Calculated properties

| Crystal | System | Method | Remark | Bulk-normalized polar displacement at the slab center (component along the bulk polarization) [%] | mid-film cation–anion polar displacement (in-plane magnitude) [Å] | Magnitude of the relative cation–anion displacement along the surface normal in the middle of the slab [Å] |
|---|---|---|---|---|---|---|
| unsupported 2-cation-layer (100) slab cleaved from ferroelectric o-HfO2 (Pca21) | polar along c, each face carrying 2 × 2 F in place of 2 O per 25 Å² | r2SCAN+rVV10 | not checked against measurements | 102 | 0.293 | 0.000 |